Compound	System	Functional	Remark	Result
α-cristobalite SiO2(101) with 4.9 single silanols per nm²	reaction O-H* + Ta(NtBu)(NMe2)3 → O-Ta(NtBu)(NMe2)2* + HNMe2 (first ligand exchange), 1.63 nm² cell	transition-state theory on HSE06-D3(BJ)//r2SCAN+rVV10	r2SCAN+rVV10 missed its lab check on barriers; a barrierless path may exist; a lower path may exist	lg(k/s⁻¹) for passage over the barrier from the adsorbed state at 100 °C 11.3; lg(k/s⁻¹) for passage over the barrier from the adsorbed state at 200 °C 11.5; lg(k/s⁻¹) for passage over the barrier from the adsorbed state at 300 °C 11.7; lg(k/s⁻¹) for passage over the barrier from the adsorbed state at 400 °C 11.8
β-Si3N4(10-10) with a mixed termination of 4.5 NH2 nm⁻² and 4.5 NH nm⁻²	etch step (*N)3Si(NH2) + HF(g) + NH3(g) → (*N)3SiF + NH3(g) + NH3(g) (HF replacing NH2, with NH3 as the proton's relay), 1.32 nm² cell	transition-state theory on HSE06-D3(BJ)//r2SCAN+rVV10 with a ωB97M-V cluster correction	r2SCAN+rVV10 missed its lab check on barriers	log10 of the rate constant in s⁻¹ for passage from the adsorbed state through the TS at 25 °C 0.7; log10 of the rate constant in s⁻¹ for passage from the adsorbed state through the TS at 250 °C 6.5; log10 of the rate constant in s⁻¹ for passage from the adsorbed state through the TS at 600 °C 9.7